DFT results

rev-vdW-DF2 gives an ordered monolayer of the carboxylic acid C19H38O2 (R-COOH → RCOO* + ½ H2, R = octadecyl) on unmodified silver (111) (Γ = 3.97 molecules nm⁻², 2/cell) (remark: this kind of calculation missed its lab check) a film thickness from the topmost atom of the uncoated substrate to the topmost atom of the monolayer, ignoring hydrogen of 17.7 Å.
rev-vdW-DF2 gives an ordered monolayer of the carboxylic acid C12H24O3 (R-COOH → RCOO* + H*, R = 11-hydroxyundecyl, H* on a surface anion) on pristine Cu2O(111) (Γ = 4.84 molecules nm⁻², 3/cell) (remark: this kind of calculation missed its lab check; a non-stoichiometric surface may be more stable; not every molecule is bonded to the surface; protons moved, so the layer isn't quite the equation's product; includes a rearrangement of the surface) a film thickness from the topmost atom of the uncoated substrate to the topmost atom of the monolayer, ignoring hydrogen of 14.9 Å.
rev-vdW-DF2 gives an ordered monolayer of the thiol C6H6S (R-SH → RS* + H*, R = phenyl, H* on a surface anion) on bare monoclinic HfO2(-111) (4.58 molecules per nm², 2 per cell) (remark: this kind of calculation missed its lab check; protons moved, so the layer isn't quite the equation's product) a film thickness from the topmost atom of the uncoated substrate to the topmost atom of the monolayer, ignoring hydrogen of 5.1 Å.
rev-vdW-DF2 gives an ordered monolayer of the amine C10H6F17N (R-NH2 → RNH2*, R = 1H,1H,2H,2H-perfluorodecyl) on unmodified copper (111) (Γ = 3.04 molecules nm⁻², 1/cell) (remark: this kind of calculation missed its lab check) a film thickness from the topmost atom of the uncoated substrate to the topmost atom of the monolayer, ignoring hydrogen of 12.1 Å.